| formula | space group | case | method | result |
|---|---|---|---|---|
| V$_2$Au | C2/m | -1.6% strain applied along the [001] axis | r2SCAN | longest Au–X distance (X = first-shell neighbor) 3.251 Å; avg. transverse strain ε$_T$ 0.646 % |
| AuC$_2$N$_3$ | Cmcm | biaxially strained by -1.2% in the (001) plane | HSE06+D3 | longest Au–X distance (X = first-shell neighbor) 1.955 Å; relative change in the (001) interplanar spacing 0.228 % |